Computed values

| formula | space group | case | method | largest host-atom relaxation distance [Å] |
|---|---|---|---|---|
| In<sub>8</sub>P<sub>7</sub>As | Pmmm | neutral P interstitial (P<sub>i</sub>), periodic cell with 32 atoms | DFT-r2SCAN | 1.358 |
| Cd<sub>3</sub>Se<sub>2</sub>Te | I-4m2 | neutral Te interstitial (Te<sub>i</sub>), periodic cell with 30 atoms | DFT-HSE06 | 1.390 |
| Ti-W compound Ti<sub>3</sub>W | Cmcm | neutral missing W atom (VW), periodic cell with 32 atoms | DFT-r2SCAN | 0.306 |
| Au-Cu-Sn compound Au<sub>3</sub>Cu<sub>5</sub>Sn<sub>8</sub> | P-3m1 | neutral H interstitial (H<sub>i</sub>), periodic cell with 48 atoms | DFT-r2SCAN | 0.239 |
| Nb-Cr compound Nb<sub>2</sub>Cr | I4/mmm | neutral H interstitial (H<sub>i</sub>), periodic cell with 27 atoms | DFT-r2SCAN | 0.102 |
| Ga<sub>5</sub>BAs<sub>6</sub> | Cm | neutral missing As atom (VAs) (site 3 of 6), periodic cell with 72 atoms | DFT-r2SCAN | 0.757 |
| Ba6RhSb2 | P31m | neutral Sb interstitial, 27-atom cell | DFT-PBEsol | 1.523 |
| Fe-Al-Sn compound Fe<sub>6</sub>AlSn | P4/mmm | neutral B interstitial (B<sub>i</sub>), periodic cell with 32 atoms | DFT-PBEsol | 0.496 |
| AgLaSrS<sub>2</sub>Te | Cmcm | neutral Te interstitial (Te<sub>i</sub>), periodic cell with 36 atoms | DFT-r2SCAN | 1.529 |
| double perovskite CoPb<sub>2</sub>TeO<sub>6</sub> | C2/m | neutral missing Pb atom (VPb), periodic cell with 30 atoms | DFT-HSE06 | 0.436 |
| Na<sub>2</sub>Te<sub>3</sub>Mo<sub>3</sub>O<sub>16</sub> | C2 | neutral Li interstitial (Li<sub>i</sub>), periodic cell with 24 atoms | DFT-r2SCAN | 0.340 |
| Ca2GaAl | Cmcm | neutral H interstitial, 32-atom cell | DFT-r2SCAN | 0.130 |
| calcium ruthenium oxide Ca<sub>3</sub>RuO<sub>6</sub> | R-3 | neutral Cu interstitial (Cu<sub>i</sub>), periodic cell with 40 atoms | DFT-r2SCAN | 0.397 |
| silver titanium fluoride Ag<sub>3</sub>TiF<sub>7</sub> | R3m | neutral H interstitial (H<sub>i</sub>), periodic cell with 33 atoms | DFT-r2SCAN | 0.802 |
| CrPSe4 | P-1 | neutral Li interstitial, 36-atom cell | r2SCAN+rVV10 | 0.390 |
| Na6CdGe2 | C2/m | neutral Cd vacancy, 36-atom cell | DFT-r2SCAN | 1.260 |